{"compound": "gas-phase formation of MoO₂(SiCl₃)Cl and HCl from MoO₂Cl₂ and SiHCl₃ by silylation", "method": "ωB97M-V//ωB97X-D3(BJ)", "remark": "not checked against measurements; a species has a lower, rearranged form", "reaction enthalpy at 298 K [kJ/mol]": 112.3, "Gibbs energy of reaction at 100 °C and 1 bar [kJ/mol]": 116.5, "Gibbs energy of reaction at 200 °C and 1 bar [kJ/mol]": 118.8, "Gibbs energy of reaction at 300 °C and 1 bar [kJ/mol]": 121.2, "Gibbs energy of reaction at 400 °C and 1 bar [kJ/mol]": 123.7}
{"compound": "the gas-phase ligand exchange ScBr3 + AlI3 → ScBr2I + AlBrI2", "method": "CCSD(T)//ωB97X-D3(BJ)", "remark": "not checked against measurements", "reaction enthalpy at 298 K [kJ/mol]": 2.8}
{"compound": "gas-phase reaction WEt6 + NH3 → WEt5(NH2) + C2H6", "method": "PBE0-D3(BJ)", "remark": "not checked against measurements", "reaction enthalpy at 298 K [kJ/mol]": -104.4, "reaction entropy at 298 K and 1 bar [J/(mol K)]": -8}
{"compound": "gas-phase reaction TiH(NEt2)3 → Ti(NEt2)2 + HNEt2", "method": "ωB97M-V//PBE0-D3(BJ)", "remark": "not checked against measurements; unsure, as CCSD(T) disagrees", "reaction enthalpy at 298 K [kJ/mol]": 233.2, "Gibbs energy of reaction at 298 K and 1 bar [kJ/mol]": 173, "Gibbs energy of reaction at 500 K and 1 bar [kJ/mol]": 128, "Gibbs energy of reaction at 700 K and 1 bar [kJ/mol]": 85}
{"compound": "gas-phase reaction Mo(PhEt)2 → Mo(cyclo[C(CH2)CHCHCHCHCH])(PhEt) + CH3", "system": "PhEt: ethylbenzene", "method": "r²SCAN-D4//PBE0-D3(BJ)", "remark": "not checked against measurements", "reaction enthalpy at 298 K [kJ/mol]": 280.5}
{"compound": "gas-phase reaction Al(CH3CH(CH3)O)(N(CH3)2)2 → Al(CH3CH(CH2)O)(N(CH3)2) + HN(CH3)2", "method": "r²SCAN-D4//PBE0-D3(BJ)", "remark": "not checked against measurements", "reaction enthalpy at 298 K [kJ/mol]": 173.8}
{"compound": "gas-phase reaction Mo(O)HBr3 → MoOBr2 + HBr", "method": "ωB97M-V//PBE0-D3(BJ)", "remark": "not checked against measurements; unsure, as CCSD(T) disagrees", "reaction enthalpy at 298 K [kJ/mol]": 41.8, "Gibbs energy of reaction at 298 K and 1 bar [kJ/mol]": -6, "Gibbs energy of reaction at 500 K and 1 bar [kJ/mol]": -39, "Gibbs energy of reaction at 700 K and 1 bar [kJ/mol]": -71}
{"compound": "gas-phase reaction RuF3 + NH3 → RuF2(NH2) + HF", "method": "CCSD(T)//PBE0-D3(BJ)", "remark": "not checked against measurements; a ground state's spin is unsure; the program warned about an electronic state", "reaction enthalpy at 298 K [kJ/mol]": 20.8}
{"compound": "the gas-phase reaction BiH2(OiPr) → BiH + iPrOH", "method": "PBE0-D3(BJ)", "remark": "not checked against measurements; spin-orbit coupling is treated only roughly", "reaction enthalpy at 298 K [kJ/mol]": 0.7, "reaction entropy at 298 K and 1 bar [J/(mol K)]": 139}
{"compound": "gas-phase reaction RuCp(dmpd) + H2 → Ru(dmpd)H + CpH", "system": "dmpd: 2,4-dimethylpentadienyl", "method": "CCSD(T)//PBE0-D3(BJ)", "remark": "not checked against measurements", "reaction enthalpy at 298 K [kJ/mol]": 308.1}
{"compound": "gas-phase reaction PCl3 + H2O → PCl2(OH) + HCl", "method": "ωB97M(2)//PBE0-D3(BJ)", "remark": "not checked against measurements", "reaction enthalpy at 298 K [kJ/mol]": -27.1}
{"compound": "gas-phase reaction Al(CH3CH(CH2)CH3)I2 → Al(CH3CH(CH2)CH3)I + I", "method": "r²SCAN+rVV10//PBE0-D3(BJ)", "remark": "not checked against measurements", "reaction enthalpy at 298 K [kJ/mol]": 331.6}
{"compound": "gas-phase reaction NHCHCHNH → NHCHCHN + H", "method": "r²SCAN-D4//PBE0-D3(BJ)", "reaction enthalpy at 298 K [kJ/mol]": 362.9}
{"compound": "the gas-phase reaction PbEt4 → PbHEt3 + C2H4", "method": "ωB97M(2)//PBE0-D3(BJ)", "remark": "not checked against measurements", "reaction enthalpy at 298 K [kJ/mol]": 103.2}
{"compound": "gas-phase silylation Rh(EtCp)(chd) + SiH4 → Rh(SiH3)(chd) + EtCpH", "system": "EtCpH: 1-ethylcyclopentadiene, chd: 1,3-cyclohexadiene", "method": "PW6B95-D3(BJ)//ωB97X-D3(BJ)", "remark": "not checked against measurements", "reaction enthalpy at 298 K [kJ/mol]": 195.3}
{"compound": "gas-phase reaction Ta(tBu)Cl4 → TaHCl4 + Me2C=CH2", "method": "ωB97M(2)//PBE0-D3(BJ)", "remark": "not checked against measurements", "reaction enthalpy at 298 K [kJ/mol]": 94.9}
{"compound": "the gas-phase reaction cyclo[CH2CH2CH2CH2CH2CH2CHCH] → cyclo[CH2CH2CH2CH2CH2CHCHCH] + H", "method": "r²SCAN-D4//PBE0-D3(BJ)", "remark": "not checked against measurements", "reaction enthalpy at 298 K [kJ/mol]": 319.9}
{"compound": "gas-phase reaction Al(dmap)Cl2 → AlCl2 + dmap", "system": "dmap: 1-dimethylamino-2-propoxide", "method": "PBE0-D3(BJ)", "remark": "not checked against measurements", "reaction enthalpy at 298 K [kJ/mol]": 566.9, "reaction entropy at 298 K and 1 bar [J/(mol K)]": 216}
{"compound": "gas-phase formation of Nb(SiH₃)Br₄ and HBr from NbBr₅ and SiH₄ by silylation", "method": "PW6B95-D3(BJ)//ωB97X-D3(BJ)", "remark": "not checked against measurements", "reaction enthalpy at 298 K [kJ/mol]": 89.4}
{"compound": "the gas-phase reaction AlMeCl2 + HF → AlMeFCl + HCl", "method": "CCSD(T)//PBE0-D3(BJ)", "reaction enthalpy at 298 K [kJ/mol]": -26.4}
{"compound": "gas-phase reaction H2O + Si(O)(OSiH3)2 → Si(OH)2(OSiH3)2", "system": "second reactant: a molecular model of a silanone, which is an Si=O; surface modeled: silica", "method": "r²SCAN-D4//ωB97X-D3(BJ)", "remark": "not checked against measurements", "reaction enthalpy at 298 K [kJ/mol]": -297.2}
{"compound": "gas-phase reaction HfCpCl3 + Si(NH2)4 → Hf(NHSi(NH2)3)CpCl2 + HCl", "system": "second reactant: a molecular model of an amino group; surface modeled: silicon nitride", "method": "r²SCAN-D4//ωB97X-D3(BJ)", "remark": "not checked against measurements; the pair has a much lower bound form, so the molecule may stay on the site instead; the new group bends back onto the metal, which a surface may not allow", "reaction enthalpy at 298 K [kJ/mol]": 28.6}
{"compound": "gas-phase abstraction Ir(MeCp)(cod) + OH → Ir(cyclo[C(CH2)CHCHCHCH])(cod) + H2O", "system": "cod: 1,5-cyclooctadiene", "method": "r²SCAN-D4//ωB97X-D3(BJ)", "remark": "the same calculation in ωB97M-V missed its lab check on transition metals' reaction enthalpies", "reaction enthalpy at 298 K [kJ/mol]": -119.2}
{"compound": "the gas-phase reaction Zr(NEt2)(OMe)3 → Zr(NHEt)(OMe)3 + C2H4", "method": "ωB97M(2)//PBE0-D3(BJ)", "remark": "not checked against measurements", "reaction enthalpy at 298 K [kJ/mol]": 81.8}
{"compound": "gas-phase reaction NiCl2 + H2 → NiHCl + HCl", "method": "ωB97M(2)//PBE0-D3(BJ)", "remark": "not checked against measurements; the program warned about an electronic state", "reaction enthalpy at 298 K [kJ/mol]": 140.7}
{"compound": "the gas-phase reaction SiH2Cl2 + H2O → SiHCl2(OH) + H2", "method": "ωB97M-V//PBE0-D3(BJ)", "reaction enthalpy at 298 K [kJ/mol]": -99.7, "Gibbs energy of reaction at 298 K and 1 bar [kJ/mol]": -93, "Gibbs energy of reaction at 500 K and 1 bar [kJ/mol]": -88, "Gibbs energy of reaction at 700 K and 1 bar [kJ/mol]": -86}
{"compound": "the gas-phase oxidative addition Rh(acac) + H2 → RhH2(acac)", "system": "acac: acetylacetonate", "method": "ωB97M-V//ωB97X-D3(BJ)", "remark": "this method missed its lab check on transition metals' reaction enthalpies; a ground state's spin is unsure; a species has a lower, rearranged form", "reaction enthalpy at 298 K [kJ/mol]": -64.7, "Gibbs energy of reaction at 100 °C and 1 bar [kJ/mol]": -18.7, "Gibbs energy of reaction at 200 °C and 1 bar [kJ/mol]": -6.2, "Gibbs energy of reaction at 300 °C and 1 bar [kJ/mol]": 6.4, "Gibbs energy of reaction at 400 °C and 1 bar [kJ/mol]": 19.0}
{"compound": "gas-phase reaction RuF6 + NH3 → RuF5(NH2) + HF", "method": "PBE0-D3(BJ)", "remark": "not checked against measurements; the functionals disagree widely", "reaction enthalpy at 298 K [kJ/mol]": -131.9, "reaction entropy at 298 K and 1 bar [J/(mol K)]": 6}
{"compound": "the gas-phase ligand exchange Pt(MeCp)(CH3)3 + AlH3 → PtH(MeCp)(CH3)2 + AlH2(CH3)", "method": "PW6B95-D3(BJ)//ωB97X-D3(BJ)", "remark": "not checked against measurements", "reaction enthalpy at 298 K [kJ/mol]": -57.2}
{"compound": "gas-phase reaction TaHBr4 → TaBr3 + HBr", "method": "ωB97M-V//PBE0-D3(BJ)", "remark": "not checked against measurements; a ground state's spin is unsure", "reaction enthalpy at 298 K [kJ/mol]": 229.5, "Gibbs energy of reaction at 298 K and 1 bar [kJ/mol]": 179, "Gibbs energy of reaction at 500 K and 1 bar [kJ/mol]": 144, "Gibbs energy of reaction at 700 K and 1 bar [kJ/mol]": 110}
{"compound": "gas-phase reaction AlEt3 + HF → AlEt2F + C2H6", "method": "ωB97M(2)//PBE0-D3(BJ)", "reaction enthalpy at 298 K [kJ/mol]": -204.0}
{"compound": "the gas-phase reaction Sn(tBu)(NMe2)3 → SnH(tBu)(NMe2)2 + MeN=CH2", "method": "CCSD(T)//PBE0-D3(BJ)", "remark": "not checked against measurements", "reaction enthalpy at 298 K [kJ/mol]": 97.2}